Calculated properties

We ran PBEsol on Al$_2$BiAsTe$_4$ (P2/m, #10) and found that its S-wave velocity of the polycrystalline material is 1.643 km/s and its θ$_D$ from elastic constants is 184.4 K. When Sr4S3Se (Pm-3m) is calculated with SCAN+rVV10, the electron effective mass is 0.40 m_0. We ran PBEsol on tetragonal Ta2VMoGa2 (P-4m2) (remark: without LO-TO splitting) and found that its ω$_{max}$(Γ) is 302 cm-1. We ran r²SCAN-L on FrCdCl$_3$ (P6$_3$/mmc, #194) and found that its electron effective mass is 0.42 m_0. We ran PBEsol on TlAlPAs (Cm, #8) (remark: without LO-TO splitting) and found that its ω$_{max}$(Γ) is 407 cm-1. We ran HSE06 on BaCaHgF6 (Imm2) (remark: doubtful: it includes the strain energy of another functional's geometry) and found that its ΔH$_f$ is -3.16 eV atom⁻¹. When Ag$_2$CoAl$_3$ (P4/mmm, #123) is calculated with HSE06, the magnetic moment per atom is 0.17 Bohr magnetons per atom. When Sr$_3$CaN$_2$Br$_2$ (R-3m, #166) is calculated with SevenNet-0 (machine-learned potential) (remark: without LO-TO splitting), the ω$_{max}$(Γ) is 335 cm-1.